vdW-DF-C09 run on Ca2TiSnO6 [Fm-3m] finished: ΔHf = -2.85 eV per atom
DFT-PBE run on Mn2AuIn [P4/mmm] finished: ΔHf = 0.06 eV per atom
DFT-PBEsol run on ordered BaHf0.5Zr0.5As2 [P4mm] finished: ΔHf = -1.02 eV per atom
SevenNet-l3i5 (machine-learned potential) run on Sn3Zn2S5 [I4/mmm] finished: ΔHf = -0.41 eV per atom
PET-OMat-S (machine-learned potential) run on ReW2S3Se3, isolated sheet finished: ΔHf = -0.57 eV per atom
DFT-PBE run on Cd3SeTe2 [P63mc] finished: ΔHf = -0.49 eV per atom
PBE+U run on NaCr4O8 [P1] finished: ΔHf = -2.11 eV per atom
DFT-PBE run on Ti2NBr [Pmm2] finished: ΔHf = -0.85 eV per atom
optB88-vdW run on silicon carbide [P3m1] finished: ΔHf = 0.49 eV per atom [measured: SiC (phase not stated): formation enthalpy = -65.3 kJ/mol (298 K)]
PET-OMAD-S (machine-learned potential) run on Ti2Nb3N5 [R-3m] finished: ΔHf = -1.50 eV per atom
DFT-PBE run on ordered Mo0.5W0.5N [P3m1] finished: ΔHf = -0.29 eV per atom
SevenNet-0 (machine-learned potential) run on NaLaHfZrO6 [F-43m] finished: ΔHf = -3.12 eV per atom
DFT-r2SCAN run on Ir2NiAgAl4 [Cmmm] (remark: doubtful: it includes the strain energy of another functional's geometry) finished: ΔHf = -0.67 eV per atom
DFT (LDA) run on ordered Sn0.25Si0.25Ge0.5O2 [C2/m], C2/m order with 33% unlike pairs (remark: doubtful: it includes the strain energy of another functional's geometry) finished: ΔHf = -2.21 eV per atom
MS2 run on Sn2GeC [Pmm2] (remark: doubtful: it includes the strain energy of another functional's geometry) finished: ΔHf = 0.61 eV per atom
DFT-r2SCAN run on Mg3ZrSn2O9 [P-3m1] finished: ΔHf = -2.12 eV per atom